Simulation summary

Calculations on a Zn atom (neighbours O at 2.04, 2.04, 2.04, 2.08 and 2.15 Å; nearest metal In at 2.99 Å) in amorphous In-Zn-O with In:Zn = 1:1 (defect-free, quenched sample 3) with LAK ΔSCF on r2SCAN geometries (remark: not checked against measurements; a learned potential made the glass) yield a core-level Zn 2p binding-energy shift (relative to its element's mean in the defect-free film) of -0.08 eV. Calculations on the reaction HCOOH* + F* → HCOO* + HF* on the Ru(0001) surface with optB88-vdW//rev-vdW-DF2 (remark: the same calculation in rev-vdW-DF2 missed its lab check; a lower minimum lies just before the saddle; the top lies below the separated reactants or products) yield an activation barrier from the separately adsorbed reactants of -0.13 eV. With transition-state theory on ωB97M-V//r2SCAN+rVV10, we obtain for the reaction N-H* + ZrCp(NMe2)3 → N-Zr(NMe2)3* + CpH (ZrCp(NMe2)3 = (cyclopentadienyl)tris(dimethylamido)zirconium) on amorphous Si3N4 with 4.3 NH2 and 4.3 NH per nm² (1.16 nm² cell, gas at 10 Pa) (remark: r2SCAN+rVV10 missed its lab check on sticking probabilities; its edge-sharing tetrahedra may be unusually reactive; one patch of a glass that a learned potential made; the slab has a lower form; with estimated vibrations) a log10 of the rate constant of the reaction from the adsorbed state in s⁻¹ (250 °C) of -5.2. With rev-vdW-DF2, we obtain for adsorbed IrF on Ir(111) with preadsorbed O at 7.8 atoms/nm² (1.03 nm² cell) a net Bader charge on the adsorbate of 0.39 e, a work function change on adsorption of 0.02 eV and a highest harmonic wavenumber of the adsorbate of 618 cm-1. Calculations on H interstitial in an amorphous In-Ga mixed oxide (In:Ga = 2:1 by moles of metal) (charge +1, as a hydroxyl whose O is bonded to Ga at 1.84 Å, In at 2.21 Å, with the next O 1.78 Å from H) with r2SCAN (remark: a learned potential made the glass; this method's wavenumbers just missed their lab check) yield a harmonic O-H stretch wavenumber of 3500 cm-1, a O-H bond length of 0.976 Å and a Bader charge of H of 0.64 e. Calculations on Rh(CH<sub>2</sub>CHCH<sub>2</sub>)(CH<sub>2</sub>CHCH)* → Rh(CH<sub>2</sub>CHCH<sub>2</sub>)* + CH<sub>2</sub>CHCH* on Si-terminated RhSi(011) (MnP type, lattice parameters b < a < c) with harmonic transition-state theory on RPBE//rev-vdW-DF2 (remark: the saddle has no imaginary mode on a rigid slab; the barrier may be too low, as DFT didn't follow the whole path) yield a log10 of the forward rate constant in s⁻¹ (200 °C) of 11.5, a log10 of the forward rate constant in s⁻¹ (300 °C) of 11.9, a log10 of the forward rate constant in s⁻¹ (400 °C) of 12.1 and a log10 of the backward rate constant in s⁻¹ (300 °C, per site at unit coverages) of 6.2. With rev-vdW-DF2, we obtain for the reaction 6 TiAl(s) + Ti(CH3)Cl3(g) → 3 TiAl2(s) + 3/2 TiCl2(s) + 3/2 TiH2(s) + TiC(s) (remark: this method missed its lab check, putting depositions too far uphill) an electronic reaction energy of -4.49 eV, a reaction free energy with each gas at 1 bar (200 °C) of -3.13 eV, a reaction free energy with each gas at 1 bar (300 °C) of -2.83 eV and a reaction free energy with each gas at 1 bar (400 °C) of -2.53 eV. With r2SCAN-D4//PBE0-D3(BJ), we obtain for the gas-phase reaction Ir(allyl)(chd) + NH3 → Ir(NH2)(chd) + propene (chd: 1,3-cyclohexadiene) (remark: not checked against measurements; the barrier from the reactants' complex may be much higher) an activation enthalpy at 298 K (one step, from separated reactants) of 43.2 kJ/mol. With HSE06-D3(BJ)//r2SCAN+rVV10, we obtain for the reaction H* + H* → H2(g) (recombinative desorption) at neighbouring atoms of two dimers in one row (Si-H and Si-H) on otherwise clean Si<sub>0.5</sub>Ge<sub>0.5</sub>(001)(2×1) (2.46 nm² cell) (remark: r2SCAN+rVV10 missed its lab check on barriers; one random arrangement of the alloy) an activation barrier of 1.95 eV and a reverse barrier (from the adsorbed products) of 0.29 eV. Calculations on atomic Si adsorbed on Ni/Si-terminated NiSi(111) precovered with 7.8 O per nm² (1.16 nm² cell) with rev-vdW-DF2 (remark: this method missed its lab check on clean surfaces; the surface itself rearranges; the layer rearranges into a lower form than its reference; the layer has a lower arrangement that the search missed; the search may have missed a lower arrangement of the layer) yield a formation energy (against SiH4(g) and H2(g)) of -0.85 eV and a change in adsorption energy from the clean surface (positive if weaker) of -0.15 eV. With HSE06, we obtain for a nearest-neighbor Li<sub>Mg</sub>–V<sub>Mg</sub> pair in periclase (MgO) (in its lowest form at each charge) (remark: the pair may not be bound; the supercell may bias an open shell's anisotropy; not checked against measurements) a change in formation energy at a hydrostatic volume change of -1.5% (charge -2, Fermi level at the valence band top) of 68 meV, a change in formation energy at a hydrostatic volume change of +1.5% (charge -2, Fermi level at the valence band top) of -79 meV, a change in formation energy at -2% biaxial strain in the (001) plane in the most favourable orientation (charge -2, Fermi level at the valence band top) of -55 meV, a change in formation energy at +2% biaxial strain in the (001) plane in the most favourable orientation (charge -2, Fermi level at the valence band top) of -271 meV, a change in formation energy at -1% strain under uniaxial stress along [110] in the most favourable orientation (charge -2, Fermi level at the valence band top) of -65 meV and a change in formation energy at +1% strain under uniaxial stress along [110] in the most favourable orientation (charge -2, Fermi level at the valence band top) of -147 meV. With r2SCAN+rVV10//rev-vdW-DF2, we obtain for CH<sub>3</sub> adsorbed on the Mo/N-terminated (001) surface of β-Mo<sub>2</sub>N (remark: the same calculation in rev-vdW-DF2 missed its lab check on binding energies) a harmonic free energy of adsorption at 10 Pa (200 °C) of -0.98 eV, a harmonic free energy of adsorption at 10 Pa (300 °C) of -0.74 eV and a harmonic free energy of adsorption at 10 Pa (400 °C) of -0.50 eV. Calculations on C<sub>2</sub>H<sub>2</sub>(ads) → CHC(ads) + H(ads) on Mo(110) at an O precoverage of 10.7 nm⁻² (1.12 nm² cell) with RPBE//rev-vdW-DF2 (remark: the layer has a lower arrangement that the search missed; the layer rearranges into a higher form than its reference, and a lower one may exist; any barrier to entering the layer is left out) yield an energy of the transition state relative to the gas-phase reactant of -1.02 eV. Calculations on Mg on Al's site next to interstitial H in theta-Al2O3 (C2/m) (in its lowest form at each charge) with HSE06 (remark: not checked against measurements) yield a transition level above valence band (+1/0) of 0.17 eV, a pressure coefficient of the transition level's height above the valence band (+1/0) of -8 meV/GPa and a pressure coefficient of the transition level's depth below the conduction band (+1/0) of 53 meV/GPa. Calculations on an In atom (neighbours O at 2.07, 2.12, 2.14, 2.16 and 2.26 Å; nearest metal Zn at 2.99 Å; 2.5 Å from the defect) at an O vacancy holding two H (charge +1; as two H on metals; the missing O was bonded to 2 In and 2 Zn; nearest metals Zn at 2.0 Å, In at 2.0 Å, Zn at 2.2 Å, In at 2.9 Å and Ga at 3.0 Å) in non-crystalline In–Ga–Zn oxide with [In]:[Ga]:[Zn] = 1:1:4 with LAK on r2SCAN geometries (remark: a learned potential made the glass; the structure isn't a minimum in HSE06; the isotropic part lacks core polarization; this form is never the stable one in HSE06) yield an isotropic ¹¹⁵In hyperfine coupling of -83.9 MHz, a principal ¹¹⁵In hyperfine value (smallest in size) of -81.0 MHz, a principal ¹¹⁵In hyperfine value (middle in size) of -83.8 MHz and a principal ¹¹⁵In hyperfine value (largest in size) of -86.8 MHz. With rev-vdW-DF2, we obtain for the reaction Al(CH3)2(Cp)* → Al(CH3)2* + (Cp)* on Al/Sc-terminated Al3Sc(111) a Al-C distance in the transition state (breaking bond) of 2.56 Å, a magnitude of the transition state's imaginary frequency (rigid slab) of 90 cm-1, a net Bader charge on the adsorbate in the transition state of -0.56 e and a zero-point correction to the forward barrier of 0.00 eV. With PBEsol, we obtain for Hf<sub>0.5</sub>Zr<sub>0.5</sub>O<sub>2</sub> (polar orthorhombic Pca2₁) doped with Al on 6.25% of the cation sublattice and charge-balanced by vacancies on 1.56% of O sites ((001) film at -2% biaxial strain, one quasi-random Hf15Zr15Al2O63 cell, uniform polarization reversal with oxygen crossing the cation planes, through Pbcm) (remark: the same calculation in r2SCAN+rVV10 missed its lab check; real films switch at far lower fields) an intrinsic coercive field from the path's steepest slope (forward) of 16.4 MV/cm and an intrinsic coercive field from the path's steepest slope (backward) of 13.2 MV/cm. Calculations on a vanadium substitutional on In in ZnInGaO<sub>4</sub> (R3m, rhombohedral) (ordered model, charge +2, no free-carrier scattering, 1e20 defects/cm³, averaged over directions) with PBEsol (partly with r2SCAN force constants) + T-matrix and Boltzmann transport (remark: the same calculation in r2SCAN missed its lab check on dopants that give free carriers; the change in the bonds probably reaches beyond the atoms calculated; the real, disordered material conducts heat much less well) yield a lattice thermal conductivity at 300 K (with only the defect's mass change) of 22.2 W/(m K). Calculations on the reaction NH2* + H2S → SH* + NH3 (surface group's replacement) on NH<sub>2</sub>/H-terminated AlN(10-10) (one NH<sub>2</sub> per surface Al, one H per surface N) (0.93 nm² cell) with rev-vdW-DF2//r2SCAN+rVV10 (remark: not checked against measurements) yield an adsorption energy before reaction (negative if bound) of -0.33 eV, a reaction energy (from the separated reactants to the separated products) of -0.17 eV, a reaction energy (from the separated reactants to the separated products, at the best site found) of -0.35 eV, a reaction energy (from the separated reactants to the adsorbed products, before desorption) of -0.55 eV and a desorption energy of the gaseous product of 0.38 eV. Calculations on a supported Ir_6 cluster on a single layer of MoS<sub>2</sub> (lowest form found, unreacted with the surface) with rev-vdW-DF2 (remark: the same calculation in r2SCAN+rVV10 missed its lab check; the program warned about an electronic state) yield an energy to detach one atom as an isolated adatom of 2.24 eV. With r2SCAN, we obtain for an O atom (neighbours Zn at 1.97 Å (which has 4 O), Zn at 2.04 Å (4 O), In at 2.13 Å (4 O), In at 2.27 Å (6 O); 2.62 Å from the defect) at an O vacancy holding one H (charge +1; as H on metal; the missing O was bonded to 1 In, 1 Ga and 1 Zn; nearest metals Ga at 1.8 Å, In at 2.0 Å, Zn at 2.8 Å, In at 3.4 Å and Zn at 3.7 Å) in non-crystalline In–Ga–Zn oxide with [In]:[Ga]:[Zn] = 5:1:6 (remark: not checked against measurements; a learned potential made the glass; without the cell's charged background, about 0.2 eV higher per unit of positive charge; with the core hole its sign may differ) an initial-state O 1s binding-energy shift (relative to its element's mean in the defect-free film) of 0.23 eV and an initial-state O 1s binding-energy shift (relative to the same atom without the defect) of 0.34 eV. Calculations on the reaction Ru(dmpd)2 → C14H21Ru* + H* (by C-H scission; Ru(dmpd)2 = bis(2,4-dimethylpentadienyl)ruthenium) on clean (001) surface of C54-TiSi<sub>2</sub> (1.57 nm² cell) with r2SCAN+rVV10 (remark: not checked against measurements; other bonds change too; the slab has a lower form) yield a reaction energy (from the separated reactants to the adsorbed products, with the surface annealed) of -2.96 eV. With ωB97X-D3(BJ), we obtain for gaseous BF2(NH2)⁺ (doublet, cation of: aminodifluoroborane) a B-F distance (center to ligand) of 1.287 Å, a B-N distance of 1.554 Å, a F-B-F angle of 129 degrees and a F-B-N angle of 115 degrees. With r2SCAN-D4//ωB97X-D3(BJ), we obtain for the gas-phase dissociative electron attachment e⁻ + AlH(NiPr2) → AlH + NiPr2⁻ (remark: not checked against measurements) a thermochemical threshold energy at 0 K of 1.89 eV. With a collision-limit estimate on ωB97M(2)//PBE0-D3(BJ) with Lindemann falloff, we obtain for the gas-phase reaction Si(CH3)3(N(C(CH3)(NCH3))(CH3)) → Si(CH3)3(NC(CH3)(NCH3)) + CH3 (remark: not checked against measurements; a species has a lower, rearranged form) a log10 of an upper bound on the rate constant in s⁻¹ (300 °C, in 100 Pa of N2) of -11.5. With RPBE ΔSCF on r2SCAN+rVV10 geometries, we obtain for a surface Al atom (bonded to 6 Ni and 4 Al, and to Zn of the adsorbate; level with the adsorbate-free surface's top heavy atom) beside reacted ZnMe2 (split into CH3Zn (on Al and Ni) and CH3 (on Al and Ni)) on clean (110) surface of NiAl (coverage 1.08 per nm²) (remark: its lab check passed, but had no case like this; its calibration, in a metal, may not carry over; other products may be lower) a core-level Al 2p3/2 binding energy (from the Fermi level, calibrated to one measured line) of 72.38 eV. With ωB97M-V//ωB97X-D3(BJ), we obtain for the dissociation of MgBr⁻ into Mg and Br⁻ in the gas phase (remark: not checked against measurements) a dissociation energy at 0 K of 0.86 eV. Calculations on the reaction Be(OH)<sub>2</sub>(g) + e⁻ → Be(OH)⁺(g) + OH⁻(g) + e⁻ with PBE0-D3(BJ)//ωB97X-D3(BJ) (remark: not checked against measurements) yield a thermochemical threshold energy at 0 K of 12.44 eV. With RPBE, we obtain for an Os<sub>i</sub> center in OsAl (Pm-3m, cubic) (remark: the same calculation in r2SCAN missed its lab check on diffusion in compounds; uses lower magnetic states in which it wasn't relaxed) a migration barrier of 0.26 eV and an activation energy of diffusion, formation plus migration (stoichiometric crystal at 300 °C) of 6.02 eV. Calculations on wurtzite Al0.67Sc0.33N with Y on 4.17% of the cation sites (stress-free, one quasi-random Al30Sc16Y2N48 cell, single domain) with PBEsol (remark: the same calculation in r2SCAN+rVV10 missed its lab check) yield a piezoelectric constant d33 of 35.8 pm/V, a piezoelectric constant d31 of -12.7 pm/V, a piezoelectric constant d15 of -2.6 pm/V and a piezoelectric constant d33,f of a clamped film (along c) of 16.35 pm/V. Calculations on interstitial Ru in ZrB2 (P6/mmm) with optB86b-vdW on r2SCAN geometries (remark: not checked against measurements; may not be converged with the cell's size; it pushes an atom of B off its site) yield a solution energy (against bulk Ru) of 8.76 eV. Calculations on the reaction CHCHCCHCHO* → CHCHCCHCO* + H* on Cu(111) with rev-vdW-DF2 (remark: not checked against measurements) yield a reaction energy (each species adsorbed separately) of 0.47 eV.